Calculated properties

InRhO3 in Pnma, (100) surface, ending in 2 O over InO / r²SCAN / surface formation energy: 1.72 J/m^2
NbPd$_{9}$Cu$_{2}$ in P4/mmm, neutral palladium vacancy, lattice site 2e, (x, y, z) = (0, 0.5, 0.5), at the Pd-rich chemical potential / r²SCAN / unrelaxed formation energy E$_{f}$: 1.40 eV / net moment change: 0.0 Bohr magnetons
BaSi$_{7}$P$_{10}$ in P1, phosphorus self-interstitial / r2SCAN with HSE06 band edges (remark: further charges may be stable) / (3+/2+) charge transition level above the VBM: 0.61 eV / (3+/2+) charge transition level below the CBM: 0.77 eV / (2+/1+) charge transition level above the VBM: 0.78 eV / (2+/1+) charge transition level below the CBM: 0.60 eV / (1+/0) charge transition level above the VBM: 1.35 eV / donor ionization energy (1+/0): 0.03 eV
Na2VO(P2O7) in P21/c, (110) surface, ending in O over O and O / r2SCAN+U / surface formation energy: 0.63 J/m^2
Li$_{2}$Mn(SO$_{4}$)$_{2}$(0 1 1) in P2$_{1}$/c, O termination above Li, O, S and O / r2SCAN+U / occupied surface-state level above the bulk VBM: 0.64 eV / offset of the empty surface band minimum below the bulk CBM: 0.12 eV / half the trace of the surface stress tensor (tensile positive): 0.5 N/m
BaZnSnS$_{4}$ in Fdd2, zinc vacancy, Wyckoff position 16b at (0.07, 0.13, 0.21), most favourable chemical potential limit for the defect / r2SCAN+rVV10 with HSE06 band edges (remark: further charges may be stable) / energy of defect formation with the Fermi level at the gap centre: 1.45 eV
baddeleyite-type HfO$_{2}$, vacancy–tungsten complex ($\mathrm{V_{Hf}}$–$\mathrm{W_{Hf}}$) / HSE (remark: W_Hf–v_Hf(+2) can rearrange into a lower defect; the host may rearrange around W_Hf–v_Hf(+2); a lower state of W_Hf–v_Hf(+2) may be missing; W_Hf–v_Hf can rearrange into a lower defect; v_Hf(+1) can rearrange into a lower defect; the host may rearrange around v_Hf(+1); a lower state of v_Hf(+1) may be missing) / association energy for Fermi level at the host's own trapped hole's level (energy cost of separating the pair): -0.81 eV
rhombohedral KZn₂BO₃Cl₂ in R32, No. 155, beryllium dopant on a boron site (Be_B) / r2SCAN with HSE06 band edges (remark: further charges may be stable) / acceptor ionization energy (0/1-): 2.09 eV / (0/1-) charge transition level below the CBM: 3.50 eV
NdMoO$_{4}$Br in P$\bar{1}$, niobium-on-molybdenum substitution, 2i position, fractional coordinates 0.27, 0.59, 0.63 / r2SCAN with HSE06 band edges (remark: further charges may be stable) / emission bandwidth at 300 K for electron capture by a center of charge 0: 0.57 eV
LiMn$_{2}$O$_{4}$(0 0 1) in C2/m, half a plane of Mn termination above Li / r2SCAN+U / outward displacement of the outermost Mn atoms relative to the slab centre: -0.08 Å
hexagonal ZnTiO$_{3}$, titanium-on-zinc antisite defect / r2SCAN with HSE06 band edges (remark: further charges may be stable) / (2+/1+) charge transition level above the VBM: 3.56 eV / (2+/1+) charge transition level below the CBM: 1.21 eV / (1+/0) charge transition level above the VBM: 3.94 eV / donor ionization energy (1+/0): 0.83 eV
Ni$_{3}$Pd$_{7}$(5 1 0) in C2/m, Ni$_{3}$Pd$_{7}$ termination above Ni$_{3}$Pd$_{7}$ / r²SCAN / sphere-integrated magnetic moment of the topmost palladium atoms: 0.27 Bohr magnetons / sphere-integrated magnetic moment of the topmost nickel atoms: 1.21 Bohr magnetons